single Zn adatom at a close-packed step of Ag(100)
functional: transition-state theory on RPBE with r2SCAN+rVV10's prefactor
remark: the same calculation in r2SCAN+rVV10 missed its lab check on barriers
intralayer hop rate per path on the terrace, 25 °C: 1.2e+09 s⁻¹
intralayer hop rate per path on the terrace, 100 °C: 6.3e+09 s⁻¹
intralayer hop rate per path on the terrace, 250 °C: 4.1e+10 s⁻¹
intralayer hop rate per path on the terrace, 400 °C: 1.2e+11 s⁻¹

a single In adatom at a B step (with a triangular microfacet) of Hf(0001)
functional: transition-state theory on PBEsol
remark: the same calculation in r2SCAN+rVV10 missed its lab check on barriers
intralayer hop rate per path on the terrace, 25 °C: 9.4e+08 s⁻¹
intralayer hop rate per path on the terrace, 100 °C: 4.6e+09 s⁻¹
intralayer hop rate per path on the terrace, 250 °C: 2.8e+10 s⁻¹
intralayer hop rate per path on the terrace, 400 °C: 7.5e+10 s⁻¹

isolated Co adatom at the A step of stepped Pd(111) (square microfacet)
functional: transition-state theory on PBEsol
remark: the same calculation in r2SCAN+rVV10 missed its lab check on barriers; the adatom is metastable, as it's lower once it enters or rearranges the surface; only a scale, as the barrier is under 3 kT
intralayer hop rate per path on the terrace, 400 °C: 2.7e+11 s⁻¹

single Al adatom at a close-packed step of Ir(100)
functional: transition-state theory on RPBE with r2SCAN+rVV10's prefactor
remark: the same calculation in r2SCAN+rVV10 missed its lab check on barriers
intralayer hop rate per path on the terrace, 25 °C: 2.8e-05 s⁻¹
intralayer hop rate per path on the terrace, 100 °C: 0.091 s⁻¹
intralayer hop rate per path on the terrace, 250 °C: 910 s⁻¹
intralayer hop rate per path on the terrace, 400 °C: 150000 s⁻¹